With r2SCAN meta-GGA, we obtain for a Zn atom (bonded to 4 O; 2.85 Å from the defect) at an O vacancy (charge +2; the missing O was bonded to 2 In and 1 Ga; nearest metals In at 2.2 Å, Ga at 2.3 Å, Zn at 2.8 Å and In at 3.3 Å) in amorphous InGaZnO4 of low density (4.75 g/cm³) (remark: such values missed their lab check; a learned potential made the glass; includes a lasting rearrangement of the glass) a QCC C_Q for Zn-67 of 30.6 MHz and an EFG tensor asymmetry of 0.71.